When Ga2Mg2S5 (space group No. 164) is calculated with r2SCAN+rVV10, the calculated density is 3.22 g/cm^3, the energy relative to the most stable decomposition products is 8 meV per atom and the cohesive energy is 4.00 eV per atom.
We ran r²SCAN on Li2SrGeS4 (space group I-42m) and found that its calculated density is 2.98 g/cm^3, its energy relative to the most stable decomposition products is -40 meV per atom and its cohesive energy is 4.02 eV per atom. Measurements on it find a density of 3.027 g/cm³ (tetragonal, X-ray density).
We ran r2SCAN+rVV10 on NiAs-type RhTe and found that its calculated density is 9.70 g/cm^3, its energy relative to the most stable decomposition products is 51 meV per atom, its cohesive energy is 4.52 eV per atom and its density of states at the Fermi level is 0.57 per eV per atom.
We ran r²SCAN on TlHo3N (space group No. 221) and found that its calculated density is 11.00 g/cm^3, its energy relative to the most stable decomposition products is -78 meV per atom and its density of states at the Fermi level is 0.36 per eV per atom.
When UCdF6 (space group No. 225) is calculated with r2SCAN+rVV10, the calculated density is 4.55 g/cm^3, the energy relative to the most stable decomposition products is 143 meV per atom and the cohesive energy is 4.93 eV per atom.
We ran r²SCAN on Ga24Nb7Sb (space group No. 123) and found that its calculated density is 7.83 g/cm^3, its energy relative to the most stable decomposition products is 135 meV per atom, its cohesive energy is 3.80 eV per atom and its density of states at the Fermi level is 0.28 per eV per atom.
When MoW3S8 (space group No. 187) is calculated with r2SCAN+D4, the calculated density is 6.87 g/cm^3 and the energy relative to the most stable decomposition products is 0 meV per atom.
When SrCu (space group P63/mmc) is calculated with optB86b-vdW, the calculated density is 4.14 g/cm^3, the energy relative to the most stable decomposition products is -24 meV per atom and the density of states at the Fermi level is 0.54 per eV per atom.
When NaRe2O6 (space group P4/mmm) is calculated with r²SCAN, the calculated density is 7.48 g/cm^3, the energy relative to the most stable decomposition products is 27 meV per atom, the cohesive energy is 5.53 eV per atom and the density of states at the Fermi level is 0.23 per eV per atom.
When BiCa23Ge4O32 (space group No. 38) is calculated with HSE06, the calculated density is 3.82 g/cm^3 and the energy relative to the most stable decomposition products is 109 meV per atom.
When α-Si3N4 (space group No. 159) is calculated with r²SCAN, the calculated density is 3.19 g/cm^3, the energy relative to the most stable decomposition products is -497 meV per atom and the cohesive energy is 6.02 eV per atom. In experiments on Si3N4 (P31c), the density is 3.2 g/cm³ (α, ceramic, hot pressed) and the cohesive energy is 3993.2 kJ/mol, or 5.9124 eV per atom (α).
We ran LDA on Pd2Ca2Si (space group No. 43) and found that its calculated density is 5.39 g/cm^3, its energy relative to the most stable decomposition products is -16 meV per atom and its density of states at the Fermi level is 0.30 per eV per atom.
When Al3CuDy (space group No. 107) is calculated with r²SCAN, the calculated density is 5.68 g/cm^3, the energy relative to the most stable decomposition products is -4 meV per atom and the density of states at the Fermi level is 0.24 per eV per atom.
When 2H-NbS2 is calculated with r2SCAN+rVV10, the calculated density is 4.45 g/cm^3 and the energy relative to the most stable decomposition products is -2 meV per atom. Measurements on it find a density of 4.41 g/cm³ (hexagonal).
We ran r2SCAN+U+rVV10 on β-BiFeO3 (space group Pnma) and found that its calculated density is 8.72 g/cm^3 and its energy relative to the most stable decomposition products is 13 meV per atom. In experiments on BiFeO3 (R3c), the density is 8.38 g/cm³ (bulk).
We ran r²SCAN on Pt5MnSb (space group No. 123) and found that its calculated density is 16.21 g/cm^3, its energy relative to the most stable decomposition products is -10 meV per atom, its cohesive energy is 5.34 eV per atom and its density of states at the Fermi level is 0.42 per eV per atom.
When CsCl-type LaAg (space group Pm-3m) is calculated with r²SCAN, the calculated density is 7.37 g/cm^3, the energy relative to the most stable decomposition products is 8 meV per atom, the cohesive energy is 3.66 eV per atom and the density of states at the Fermi level is 0.75 per eV per atom.
We ran r2SCAN+U on BaMnCO3F2 (space group No. 176) and found that its calculated density is 4.67 g/cm^3 and its energy relative to the most stable decomposition products is 7 meV per atom.
We ran r2SCAN+rVV10 on SnIn2Se (space group No. 122) and found that its calculated density is 5.44 g/cm^3, its energy relative to the most stable decomposition products is 54 meV per atom and its cohesive energy is 3.13 eV per atom.
We ran r2SCAN+rVV10 on Sn2InAs (space group No. 122) and found that its calculated density is 5.57 g/cm^3, its energy relative to the most stable decomposition products is 167 meV per atom, its cohesive energy is 3.17 eV per atom and its density of states at the Fermi level is 0.01 per eV per atom.
We ran r²SCAN on CaGe4O9 (space group P321) and found that its calculated density is 4.60 g/cm^3, its energy relative to the most stable decomposition products is 54 meV per atom and its cohesive energy is 5.11 eV per atom. Experimentally, CaGe4O9 (hexagonal) has a density of 4.61 g/cm³.
We ran r²SCAN on ZrTiGe (space group P4/nmm) (no spin) and found that its calculated density is 6.46 g/cm^3, its cohesive energy is 5.56 eV per atom and its density of states at the Fermi level is 0.806 per eV per atom.
When Ba2CuSi (space group Amm2) is calculated with r²SCAN, the calculated density is 4.90 g/cm^3, the energy relative to the most stable decomposition products is 47 meV per atom, the cohesive energy is 3.45 eV per atom and the density of states at the Fermi level is 0.65 per eV per atom.
When ZnCd2Hg2Te5 (space group No. 119) is calculated with r²SCAN, the calculated density is 6.51 g/cm^3, the energy relative to the most stable decomposition products is 11 meV per atom and the cohesive energy is 2.00 eV per atom.
When Ag16Cu8OsO32P7 (space group No. 1) is calculated with r2SCANh, the calculated density is 6.35 g/cm^3 and the energy relative to the most stable decomposition products is 106 meV per atom.
When U2La3O10 (space group No. 8) is calculated with r2SCAN+U, the calculated density is 8.22 g/cm^3 and the energy relative to the most stable decomposition products is 19 meV per atom.
We ran r²SCAN on SbAsSe3 (space group No. 14) and found that its calculated density is 4.83 g/cm^3, its energy relative to the most stable decomposition products is 14 meV per atom and its cohesive energy is 2.80 eV per atom.
We ran r²SCAN on TaNaN2 (space group No. 13) and found that its calculated density is 8.06 g/cm^3, its energy relative to the most stable decomposition products is -167 meV per atom and its cohesive energy is 5.77 eV per atom.
We ran r²SCAN on ScAsO3 (space group R3m) and found that its calculated density is 3.82 g/cm^3 and its energy relative to the most stable decomposition products is 31 meV per atom.
When Al5Ba3 (space group No. 194) (spin-unpolarized) is calculated with r²SCAN, the calculated density is 3.77 g/cm^3, the cohesive energy is 3.30 eV per atom and the density of states at the Fermi level is 0.399 per eV per atom.
We ran r2SCAN+rVV10 on In31CuTe16S32 (space group No. 8) and found that its calculated density is 4.50 g/cm^3, its energy relative to the most stable decomposition products is 63 meV per atom and its cohesive energy is 3.40 eV per atom.
We ran r²SCAN on WTiB2 (space group No. 38) and found that its calculated density is 10.28 g/cm^3, its energy relative to the most stable decomposition products is 12 meV per atom, its cohesive energy is 7.07 eV per atom and its density of states at the Fermi level is 0.18 per eV per atom.